Simulation summary

According to DFT-r2SCAN, O in an interstitial position in wurtzite InN (charge state +1, 1 unpaired electron) (remark: rough, as an atom is too loosely held to be harmonic) has a k_stretch(O–N) for the nearest N of 30.9 eV/Å², a k_stretch(O–In) for the nearest In of 5.0 eV/Å² and an O–In stretching force constant for the 2nd nearest In atom of 4.7 eV/Å². According to r2SCAN ΔSCF on HSE06 geometries, an added F atom (bonded to 1 Si at 1.66 Å; 0.6 Å into the Si from the interface) at a regular Si-Si bond with added F (charge +1; 0.9 Å into the Si from the interface) in a stack of Si4O5N2 on Si(001) (remark: atoms' shifts narrowly missed their lab check; one small model of the interface) has a Si-VBM-referenced F 1s binding energy Eb with single-line calibration to experiment of 686.61 eV.